Computed values

r²SCAN+rVV10 run on amorphous SiO2 with 4.1 OH per 100 Å² of surface, reaction O-H* + Ru(tmm)(CO)3 → O-Ru(CO)3(tmm·H)* (Ru(tmm)(CO)3 = tricarbonyl(trimethylenemethane)ruthenium) at a full inhibitor layer of (tert-butyl)(dimethylamino)dimethylsilane (bound by SiMe2(tBu)(NMe2) + H* → SiC6H15* + C2H7N; 2.1 per nm²), less one molecule per cell,, 1.45 nm² periodic slab model (remark: not checked against measurements; from a constrained structure, not a true saddle; one patch of a glass that a learned potential made; the slab has a lower form) finished: ΔE‡ relative to the separated reactants = 0.52 eV, activation energy Ea referenced to the adsorbed state = 1.18 eV, TS energy on the inhibited surface relative to that on the uninhibited surface, each at its best site = 0.35 eV
rev-vdW-DF2//r²SCAN+rVV10 run on bare Ru(0001) surface, reaction Ru(dmbd)(CO)3 → Ru(dmbd)(CO)2* + CO* (Ru(dmbd)(CO)3 = tricarbonyl(2,3-dimethylbutadiene)ruthenium) at a full inhibitor layer of 3-hexyne (bound by hexyne → C6H9* + ½ H2; 3.2 per nm²), 1.57 nm² periodic slab model (remark: not checked against measurements) finished: ΔE‡ relative to the separated reactants = 1.59 eV, activation energy Ea referenced to the adsorbed state = 1.97 eV, ΔEr for forming the adsorbed products from the non-interacting reactants = -0.37 eV